DFT results

With r2SCAN, we obtain for the complex formed by Nb incorporated on the W sublattice and N incorporated on the Se sublattice (Nb_W–N_Se) in 2H-tungsten diselenide (2H polytype, at the measured lattice, charge 0, Cs symmetry, local vibrational mode: the 2nd highest of 3, mainly a stretch of Nb-N) a mode kinetic energy fraction on the defect N of 0.92, a kinetic energy distribution (KED) fraction for one niobium atom 2.02 Å from the defect's nitrogen of 0.06 and a vibration angle of the defect's N atom with respect to the c-axis of 50 °.